{"formula": "CsYCdCl6", "sg": "P312, no. 149", "xc": "LMBJ", "calculated smallest direct gap [eV]": 6.003}
{"formula": "Zn2Ge2PAs3", "sg": "C2, no. 5", "xc": "M06", "calculated smallest direct gap [eV]": 1.753}